Computed values

r²SCAN+rVV10 shifted to the HSE06 gap gives C13H20Br2O5 (P1) a zero-frequency electronic refractive index of 1.62, a high-frequency dielectric constant ε∞ of 2.64, a refractive index at 589 nm of 1.64, a long-wavelength birefringence of 0.079, a birefringence at 589 nm of 0.084 and an Abbe number of 57. r²SCAN shifted to the HSE06 gap gives CdGa4P4S (R3m) a zero-frequency electronic refractive index of 2.86, a high-frequency dielectric constant ε∞ of 8.16, a refractive index at 589 nm of 3.13, a long-wavelength birefringence of 0.009, a birefringence at 589 nm of 0.005 and an E_onset (direct absorption, α = 1/μm) of 2.51 eV. r²SCAN shifted to the HSE06 gap predicts that CdRuF6 (R-3) has a zero-frequency electronic refractive index of 1.67, a high-frequency dielectric constant ε∞ of 2.77, a refractive index at 589 nm of 1.72, a long-wavelength birefringence of 0.032, a birefringence at 589 nm of 0.046 and an E_onset (direct absorption, α = 1/μm) of 2.40 eV. r²SCAN+rVV10 shifted to the HSE06 gap predicts that Rb₃La₂NpSe₆ (No. 12) has a zero-frequency electronic refractive index of 2.22, a high-frequency dielectric constant ε∞ of 4.92, a refractive index at 589 nm of 2.40, a long-wavelength birefringence of 0.171, a birefringence at 589 nm of 0.321 and an E_onset (direct absorption, α = 1/μm) of 2.33 eV. r²SCAN+rVV10 shifted to the HSE06 gap predicts that Ba2AuP3 (P21/c) has a zero-frequency electronic refractive index of 3.57, a high-frequency dielectric constant ε∞ of 12.7, a refractive index at 589 nm of 3.90, a long-wavelength birefringence of 0.796, a birefringence at 589 nm of 2.362 and an E_onset (direct absorption, α = 1/μm) of 1.01 eV. r²SCAN shifted to the HSE06 gap gives PuCl₃ (plutonium trichloride) (No. 176) a zero-frequency electronic refractive index of 1.89, a high-frequency dielectric constant ε∞ of 3.56, a refractive index at 589 nm of 1.92, a long-wavelength birefringence of 0.061, a birefringence at 589 nm of 0.075 and an Abbe number of 29. r²SCAN+rVV10 shifted to the HSE06 gap gives K₃Pr₃ZrS₈ (No. 166) a zero-frequency electronic refractive index of 2.23, a high-frequency dielectric constant ε∞ of 4.95, a refractive index at 589 nm of 2.37, a long-wavelength birefringence of 0.178, a birefringence at 589 nm of 0.236 and an E_onset (direct absorption, α = 1/μm) of 3.16 eV. r²SCAN shifted to the HSE06 gap predicts that Nd(ClO₄)₃ (neodymium(III) perchlorate) (No. 176) has a zero-frequency electronic refractive index of 1.65, a high-frequency dielectric constant ε∞ of 2.72, a refractive index at 589 nm of 1.66, a long-wavelength birefringence of 0.004, a birefringence at 589 nm of 0.003 and an Abbe number of 64.